Simulation summary

a single Co adatom at a B step (with a triangular microfacet) of Rh(111) | transition-state theory on r2SCAN+rVV10 with PBEsol's prefactor (remark: this method missed its lab check on barriers; the slab's magnetism may be an artefact) | per-path rate constant for hopping along the foot of the step at 25 °C 110000 s⁻¹ | per-path rate constant for hopping along the foot of the step at 100 °C 3.1e+06 s⁻¹ | per-path rate constant for hopping along the foot of the step at 250 °C 1.4e+08 s⁻¹ | per-path rate constant for hopping along the foot of the step at 400 °C 1.2e+09 s⁻¹
isolated Ir adatom at the A step of stepped Cu(111) (square microfacet) | transition-state theory on r2SCAN+rVV10 (remark: this method missed its lab check on barriers; the adatom is metastable, as it's lower once it enters or rearranges the surface) | per-path rate constant for hopping along the foot of the step at 25 °C 82 s⁻¹ | per-path rate constant for hopping along the foot of the step at 100 °C 11000 s⁻¹ | per-path rate constant for hopping along the foot of the step at 250 °C 2.8e+06 s⁻¹ | per-path rate constant for hopping along the foot of the step at 400 °C 6.1e+07 s⁻¹
a single Cu adatom at a B step (with a triangular microfacet) of Al(111) | transition-state theory on r2SCAN+rVV10 (remark: this method missed its lab check on barriers) | per-path rate constant for hopping along the foot of the step at 25 °C 16000 s⁻¹ | per-path rate constant for hopping along the foot of the step at 100 °C 730000 s⁻¹ | per-path rate constant for hopping along the foot of the step at 250 °C 5.7e+07 s⁻¹ | per-path rate constant for hopping along the foot of the step at 400 °C 6.4e+08 s⁻¹
one adsorbed Ag atom at a close-packed step edge of Ag(100) | transition-state theory on r2SCAN+rVV10 (remark: this method missed its lab check on barriers) | per-path rate constant for hopping along the foot of the step at 25 °C 1.2e+07 s⁻¹ | per-path rate constant for hopping along the foot of the step at 100 °C 1.4e+08 s⁻¹ | per-path rate constant for hopping along the foot of the step at 250 °C 2.3e+09 s⁻¹ | per-path rate constant for hopping along the foot of the step at 400 °C 1.1e+10 s⁻¹
isolated Ta adatom at the A step of stepped Ru(0001) (square microfacet) | transition-state theory on RPBE with PBEsol's prefactor (remark: the same calculation in r2SCAN+rVV10 missed its lab check on barriers) | per-path rate constant for hopping along the foot of the step at 25 °C 0.0020 s⁻¹ | per-path rate constant for hopping along the foot of the step at 100 °C 2.2 s⁻¹ | per-path rate constant for hopping along the foot of the step at 250 °C 6700 s⁻¹ | per-path rate constant for hopping along the foot of the step at 400 °C 570000 s⁻¹
a single Ir adatom at a B step (with a triangular microfacet) of Ir(111) | transition-state theory on r2SCAN+rVV10 (remark: this method missed its lab check on barriers) | per-path rate constant for hopping along the foot of the step at 25 °C 4.7e-06 s⁻¹ | per-path rate constant for hopping along the foot of the step at 100 °C 0.015 s⁻¹ | per-path rate constant for hopping along the foot of the step at 250 °C 140 s⁻¹ | per-path rate constant for hopping along the foot of the step at 400 °C 23000 s⁻¹
single Cu adatom at a close-packed step of fcc Co(100) | transition-state theory on r2SCAN+rVV10 with RPBE's prefactor (remark: this method missed its lab check on barriers) | per-path rate constant for hopping along the foot of the step at 25 °C 7.8e+06 s⁻¹ | per-path rate constant for hopping along the foot of the step at 100 °C 1.1e+08 s⁻¹ | per-path rate constant for hopping along the foot of the step at 250 °C 2.1e+09 s⁻¹ | per-path rate constant for hopping along the foot of the step at 400 °C 1.1e+10 s⁻¹
a single Mo adatom at a close-packed step, with Al in every second site of its edge, of Mo(110) | transition-state theory on r2SCAN+rVV10 (remark: this method missed its lab check on barriers; the adatom is metastable, as it's lower once it enters or rearranges the surface; the slab's magnetism may be an artefact; the added element's arrangement is assumed) | per-path rate constant for hopping along the foot of the step at 25 °C 2.1 s⁻¹ | per-path rate constant for hopping along the foot of the step at 100 °C 530 s⁻¹ | per-path rate constant for hopping along the foot of the step at 250 °C 290000 s⁻¹ | per-path rate constant for hopping along the foot of the step at 400 °C 9.8e+06 s⁻¹